Simulation summary

Cd3Hg3Se2Te3S (Cm) was studied in LDA (remark: doubtful: it includes the strain energy of another functional's geometry), where its formation energy referenced to the Cm phases of Cd3Hg3Se2Te4 and Cd3Hg3Se2S4 equals 11.33 meV atom⁻¹.